Computed values

Task: estimate the r²SCAN on r²SCAN+rVV10 geometries result for a C atom (in C5H2F6O2; bonded to H and 2 C) of reacted hexafluoroacetylacetone (enol) (turned into C6H5F6O2 (with CH3 from the slab, on Si)) on CH3-terminated amorphous SiO2 (4.1 Si-CH3 nm⁻²) (areal coverage of 0.69 per square nanometer) (remark: one small patch, and a learned potential made the glass; other products may be lower).
Answer: ground-state QTAIM charge of C 0.06 e, Bader charge on core-ionised C, counting the hole's positive charge -1.19 e and gain in QTAIM electron population of the adsorbate due to the core hole (exaggerates the charge transfer) 0.17

Task: estimate the r2SCAN result for an O atom (bonded to 2 In and 2 Zn; 3.80 Å from the defect) at interstitial H (charge +1; as a hydroxyl; nearest metals Ga at 2.6 Å, In at 2.6 Å, Zn at 2.6 Å, Zn at 2.9 Å and Ga at 3.2 Å) in amorphous InGaZnO4 (remark: not checked against measurements; a learned potential made the glass; includes a lasting rearrangement of the glass; without the cell's charged background, about 0.2 eV higher per unit of positive charge; with the core hole its sign may differ).
Answer: initial-state O 1s core-level binding energy shift relative to the O average in the defect-free film -0.33 eV and O 1s BE shift (initial state only, same atom, defective minus pristine) -0.23 eV